Calculated properties

Calculations on zinc blende ZnO with Y on 12.5% of the cation sites and compensating vacancies on 6.25% of the cation sites (stress-free, one quasi-random Zn39Y6O48 cell) with DFT-PBEsol (remark: not checked against measurements) yield an energy relative to the wurtzite phase of 10.0 meV per formula unit.

With DFT (LDA), we obtain for (Be, Si) co-doped layered hexagonal AlN with 16.7% Be and 16.7% Si on the cation sites, layers held flat (zero pressure, one Al32Be8Si8N48 SQS) (remark: not checked against measurements) an energy relative to the wurtzite phase of 268.3 meV per formula unit.

With DFT (LDA), we obtain for zinc blende Al0.67Sc0.33N co-doped with 4.17% Ca and 4.17% Hf on the cation sites (zero pressure, one Al28Sc16Hf2Ca2N48 SQS) (remark: not checked against measurements) an energy relative to the wurtzite phase of 126.2 meV per formula unit.

Calculations on rs-ZnO with 2.08% Sn and 2.08% charge-compensating vacancies on the cation sites (zero pressure, one Zn46SnO48 SQS) with DFT-r2SCAN (remark: the same calculation in r2SCAN+rVV10 missed its lab check) yield an energy relative to the wurtzite phase of 161.9 meV per formula unit.

With r2SCAN+rVV10, we obtain for ZnO with 2.08% cation-site Ce doping compensated by 2.08% cation-site vacancies in the layered-hexagonal (h-BN-type) phase, layers held planar (zero pressure, one Zn46CeO48 SQS) (remark: not checked against measurements) an energy relative to the wurtzite phase of 110.1 meV per formula unit.

Calculations on rock salt GaN with Zn on 37.5% of the cation sites and Mo on 12.5% of the cation sites (stress-free, one quasi-random Ga24Zn18Mo6N48 cell) with DFT (LDA) (remark: the same calculation in r2SCAN+rVV10 missed its lab check; a structure has almost no gap, so the k-mesh may be too coarse) yield an energy relative to the wurtzite phase of 489.2 meV per formula unit.

With r2SCAN+rVV10, we obtain for (In, La) co-doped layered hexagonal AlN with 8.33% In and 8.33% La on the cation sites, layers held flat (zero pressure, one Al40In4La4N48 SQS) (remark: not checked against measurements) an energy relative to the wurtzite phase of 310.8 meV per formula unit.

Calculations on rs-Zn0.67Mg0.33O with 4.17% Ga and 2.08% charge-compensating vacancies on the cation sites (zero pressure, one Zn29Mg16Ga2O48 SQS) with DFT-PBEsol (remark: the same calculation in r2SCAN+rVV10 missed its lab check) yield an energy relative to the wurtzite phase of 44.2 meV per formula unit.

With DFT-PBEsol, we obtain for zinc blende GaN co-doped with 25% Sr and 25% Ti on the cation sites (zero pressure, one Ga24Sr12Ti12N48 SQS) (remark: not checked against measurements) an energy relative to the wurtzite phase of 124.9 meV per formula unit.

With DFT (LDA), we obtain for zinc blende ZnS with Cd on 4.17% of the cation sites (stress-free, one quasi-random Zn46Cd2S48 cell) (remark: not checked against measurements) an energy relative to the wurtzite phase of -6.7 meV per formula unit.

Calculations on zinc blende AlN co-doped with 16.7% In and 16.7% Gd on the cation sites (zero pressure, one Al32In8Gd8N48 SQS) with r2SCAN+rVV10 (remark: not checked against measurements) yield an energy relative to the wurtzite phase of 42.3 meV per formula unit.

Calculations on zinc blende GaN co-doped with 12.5% Mg and 4.17% W on the cation sites (zero pressure, one Ga40Mg6W2N48 SQS) with HSE06 on r2SCAN+rVV10 geometries (remark: not checked against measurements) yield an energy relative to the wurtzite phase of 22.5 meV per formula unit.

With r2SCAN+rVV10, we obtain for Al0.75Sc0.25N:Si,C (layered hexagonal, planarity enforced, Si = 4.17% of cations, C = 4.17% of anions) (zero pressure, one Al34Sc12Si2C2N46 SQS) (remark: not checked against measurements) an energy relative to the wurtzite phase of 141.5 meV per formula unit.

With DFT-r2SCAN, we obtain for rs-GaN with 8.33 cation% Fe (zero pressure, one Ga44Fe4N48 SQS) (remark: the same calculation in r2SCAN+rVV10 missed its lab check; an electronic state is unsure) an energy relative to the wurtzite phase of 879.1 meV per formula unit.

Calculations on Al0.67Sc0.33N:Si,C (layered hexagonal, planarity enforced, Si = 2.08% of cations, C = 2.08% of anions) (zero pressure, one Al31Sc16SiCN47 SQS) with DFT (LDA) (remark: not checked against measurements) yield an energy relative to the wurtzite phase of 46.0 meV per formula unit.

Calculations on B1-phase GaN with Ca occupying 4.17% and Ge occupying 4.17% of cation sites (zero pressure, one Ga44Ca2Ge2N48 SQS) with DFT-PBEsol (remark: the same calculation in r2SCAN+rVV10 missed its lab check) yield an energy relative to the wurtzite phase of 774.1 meV per formula unit.

With DFT (LDA), we obtain for B1-phase AlN with Mg occupying 8.33% and V occupying 4.17% of cation sites (zero pressure, one Al42Mg4V2N48 SQS) (remark: the same calculation in r2SCAN+rVV10 missed its lab check) an energy relative to the wurtzite phase of 156.0 meV per formula unit.

With DFT-r2SCAN, we obtain for (Be, Hf) co-doped layered hexagonal AlN with 25% Be and 25% Hf on the cation sites, layers held flat (zero pressure, one Al24Be12Hf12N48 SQS) (remark: not checked against measurements) an energy relative to the wurtzite phase of 153.5 meV per formula unit.

Calculations on sphalerite-type ZnO with Ga occupying 4.17% of the cation sublattice and compensating vacancies occupying 2.08% of it (zero pressure, one Zn45Ga2O48 SQS) with DFT (LDA) (remark: not checked against measurements) yield an energy relative to the wurtzite phase of 14.3 meV per formula unit.

Calculations on sphalerite-structure ZnS:Mg (4.17 at.% of cations) (zero pressure, one Zn46Mg2S48 SQS) with r2SCAN+rVV10 (remark: not checked against measurements) yield an energy relative to the wurtzite phase of -5.0 meV per formula unit.

Calculations on rs-Zn0.67Mg0.33O with 4.17% Al and 2.08% charge-compensating vacancies on the cation sites (zero pressure, one Zn29Mg16Al2O48 SQS) with HSE06 on r2SCAN+rVV10 geometries (remark: the same calculation in r2SCAN+rVV10 missed its lab check) yield an energy relative to the wurtzite phase of 84.3 meV per formula unit.

Calculations on layered hexagonal (held flat) ZnO with S on 8.33% of the anion sites (stress-free, Zn48O44S4 cell) with HSE06 on r2SCAN+rVV10 geometries (remark: not checked against measurements) yield an energy relative to the wurtzite phase of 171.1 meV per formula unit.

Calculations on rock salt ZnO with Se on 4.17% of the anion sites (Zn48O46Se2 supercell, zero stress) with HSE06 on r2SCAN+rVV10 geometries (remark: the same calculation in r2SCAN+rVV10 missed its lab check) yield an energy relative to the wurtzite phase of 320.6 meV per formula unit.

With DFT (LDA), we obtain for zinc blende AlN co-doped with 12.5% Be and 12.5% Ti on the cation sites (zero pressure, one Al36Be6Ti6N48 SQS) (remark: not checked against measurements) an energy relative to the wurtzite phase of 30.0 meV per formula unit.

Calculations on zinc blende Al0.75Sc0.25N with Be on 2.08% of the cation sites and O on 2.08% of the anion sites (stress-free, one quasi-random Al35Sc12BeN47O cell) with DFT-r2SCAN (remark: not checked against measurements) yield an energy relative to the wurtzite phase of 99.8 meV per formula unit.

Calculations on B1-phase AlN with Be occupying 25% and Sn occupying 25% of cation sites (zero pressure, one Al24Be12Sn12N48 SQS) with DFT-r2SCAN (remark: the same calculation in r2SCAN+rVV10 missed its lab check) yield an energy relative to the wurtzite phase of 471.0 meV per formula unit.

With DFT-PBEsol, we obtain for B1-phase AlN with Li occupying 8.33% and Ti occupying 16.7% of cation sites (zero pressure, one Al36Ti8Li4N48 SQS) (remark: the same calculation in r2SCAN+rVV10 missed its lab check) an energy relative to the wurtzite phase of 33.5 meV per formula unit.

Calculations on (Li, Hf) co-doped layered hexagonal GaN with 8.33% Li and 16.7% Hf on the cation sites, layers held flat (zero pressure, one Ga36Hf8Li4N48 SQS) with r2SCAN+rVV10 (remark: not checked against measurements) yield an energy relative to the wurtzite phase of 263.2 meV per formula unit.

Calculations on zinc blende GaN co-doped with 12.5% Be and 12.5% Si on the cation sites (zero pressure, one Ga36Be6Si6N48 SQS) with r2SCAN+rVV10 (remark: not checked against measurements) yield an energy relative to the wurtzite phase of -18.1 meV per formula unit.

With DFT (LDA), we obtain for B1-phase AlN with Sr occupying 8.33% and Hf occupying 8.33% of cation sites (zero pressure, one Al40Sr4Hf4N48 SQS) (remark: the same calculation in r2SCAN+rVV10 missed its lab check) an energy relative to the wurtzite phase of 278.0 meV per formula unit.

Calculations on rock salt Al0.75Sc0.25N with Hf on 4.17% of the cation sites and C on 4.17% of the anion sites (stress-free, one quasi-random Al34Sc12Hf2C2N46 cell) with DFT-PBEsol (remark: the same calculation in r2SCAN+rVV10 missed its lab check) yield an energy relative to the wurtzite phase of 73.4 meV per formula unit.

Calculations on (Zn, Ge) co-doped layered hexagonal GaN with 25% Zn and 25% Ge on the cation sites, layers held flat (zero pressure, one Ga24Zn12Ge12N48 SQS) with DFT (LDA) (remark: not checked against measurements) yield an energy relative to the wurtzite phase of 445.3 meV per formula unit.